Q: What does r2SCAN+rVV10 give for the In-Ga-Bi compound In2GaBi (P4/mmm, tetragonal)?
A: The states at Fermi level with spin-orbit coupling is 0.52 per eV per atom.

Task: estimate the r2SCAN meta-GGA result for the Mg-Rh-Pd compound Mg5RhPd6 (Immm, orthorhombic).
Answer: electrons per atom (filled shells, Rh 4d) 8.6, band centre from the Fermi level (filled shells, Rh 4d) -1.56 eV, electrons per atom (filled shells, Pd 4d) 9.6 and band centre from the Fermi level (filled shells, Pd 4d) -2.98 eV

Task: estimate the r2SCAN+rVV10 result for silver copper tantalum selenide (AgCu2TaSe4) (P-42m, tetragonal).
Answer: distance to the next valence band 0.00 eV

Q: What does r2SCAN+rVV10 give for C15H11ClN4 (P-1)?
A: The electron mass (at 19° from the normal to the ac plane) is 3.8 m_e, the electron mass (at 6° from [111]) is 5.9 m_e and the electron mass (at 20° from the normal to the bc plane) is 22 m_e.

Task: estimate the r2SCAN+rVV10 result for BaP2F12 (P1, triclinic).
Answer: elastic constant (C44) 8.1 GPa, elastic constant (C55) 7.1 GPa, elastic constant (C66) 9.6 GPa, elastic constant (C14) 1.5 GPa, elastic constant (C15) 1.6 GPa and elastic constant (C16) 0.4 GPa

Q: What does r2SCAN meta-GGA give for Y4S3 (C2/m)?
A: The elastic constant (C11) is 129 GPa, the elastic constant (C12) is 60.0 GPa, the elastic constant (C13) is 55.9 GPa, the elastic constant (C22) is 133 GPa, the elastic constant (C23) is 45.5 GPa and the elastic constant (C33) is 153 GPa.

Task: estimate the r2SCAN meta-GGA result for strontium nitride (SrN2) (P42/mnm, tetragonal).
Answer: mean Bader basin volume (Sr) 17.9 Å³ and mean Bader basin volume (N) 16.1 Å³

Task: estimate the r2SCAN+rVV10 result for cesium mercury chloride (CsHgCl3) (P32, trigonal).
Answer: gap slope with pressure -579 meV/GPa, calculated gap slope with log volume 10.2 eV, calculated least direct gap slope with log volume 8.41 eV and hydrostatic bulk modulus 17.6 GPa

Task: estimate the r2SCAN meta-GGA result for the Cr-Ir-Zn compound CrIr2Zn2 (I4/mmm, tetragonal).
Answer: quadrupole coupling size (Zn) 1.50 MHz and highest NQR line (Zn) 0.447 MHz

Task: estimate the r2SCAN meta-GGA result for gold tantalum sulfide (AuTa2S4) (Imm2, orthorhombic).
Answer: plasma frequency 2.44 eV, rms Fermi velocity 3.28 ×10⁵ m/s, resistivity times mean free path 27.8 ×10⁻¹⁶ Ω m², lowest plasma frequency 1.95 eV, highest plasma frequency 2.73 eV and resistivity times mean free path along best axis 22.6 ×10⁻¹⁶ Ω m²

Task: estimate the r2SCAN+rVV10 result for TlLiPo (P4/nmm, tetragonal).
Answer: electron mass (in the ab plane) 0.35 m_e and electron mass (along c) 0.14 m_e

Task: estimate the r2SCAN+U shifted to the HSE06 gap result for CoSn2V3P6O24 (P1, triclinic).
Answer: refractive index at 589 nm (at 21° from a) 1.99, refractive index at 589 nm (nearly perpendicular to the ac plane) 2.04 and refractive index at 589 nm (at 20° from c) 2.13

Q: What does r2SCAN meta-GGA give for Y3Mg3Zn2Ga (P-62m)?
A: The formation energy is -0.4 eV per atom.

Task: estimate the r2SCAN+rVV10 result for thallium osmium bromide (Tl2OsBr6) (I4/mmm, tetragonal).
Answer: energy above hull 0.0 meV/atom, cohesive energy 3.06 eV/atom, density 6.79 g/cm³ and formation energy with spin-orbit coupling -0.552 eV/atom

Task: estimate the r2SCAN meta-GGA result for the Ir-In-Ga compound Ir2InGa (P4/mmm, tetragonal).
Answer: plasma frequency 6.24 eV, rms Fermi velocity 8.98 ×10⁵ m/s, resistivity times mean free path 11.8 ×10⁻¹⁶ Ω m², lowest plasma frequency 5.90 eV, highest plasma frequency 6.85 eV and resistivity times mean free path along best axis 8.81 ×10⁻¹⁶ Ω m²

Task: estimate the r2SCAN meta-GGA result for the Mg-Ti-Pt compound Mg2TiPt9 (P4/mmm, tetragonal).
Answer: shear modulus 98.9 GPa, Young's modulus 258 GPa, Poisson ratio 0.31, density 17 g/cm³, hydrostatic bulk modulus 222 GPa and universal anisotropy index 0.35

Task: estimate the r2SCAN meta-GGA result for Y2Ir4Ga3Ge (P-4m2).
Answer: volume 18 Å³ per atom

Q: What does r2SCAN meta-GGA give for Mn2CeGeN (Cmcm, orthorhombic)?
A: The calculated band gap is 0.0 eV.

Task: estimate the r2SCAN meta-GGA result for Zr2Co3Ru (P63/mmc).
Answer: states at the Fermi level 0.81 per eV per atom

Task: estimate the r2SCAN+rVV10 shifted to the HSE06 gap result for MnAg2GeSe4 (Pmn21, orthorhombic).
Answer: refractive index at 589 nm (along a) 2.69, refractive index at 589 nm (along b) 3.17 and refractive index at 589 nm (along c) 3.07

Q: What does r2SCAN meta-GGA give for the Eu-Zn compound EuZn5 (P6/mmm, hexagonal)?
A: The largest spin moment within a sphere is 6.77 μB.

Task: estimate the r2SCAN meta-GGA result for VTa3Ge2C2 (P3m1, trigonal).
Answer: interband ε2 (3 eV) 16 and interband ε2 (5 eV) 12

Q: What does r2SCAN meta-GGA give for zirconium telluride (Zr3Te) (I-4, tetragonal)?
A: The shear modulus is 42.5 GPa, the Young's modulus is 113 GPa, the Poisson ratio is 0.33, the density is 7.25 g/cm³, the hydrostatic bulk modulus is 111 GPa and the universal anisotropy index is 0.24.

Task: estimate the r2SCAN meta-GGA result for Ga2Al3O8 (C2/m).
Answer: mean Bader charge (Ga) 1.97 e, mean Bader charge (Al) 2.59 e and mean Bader charge (O) -1.46 e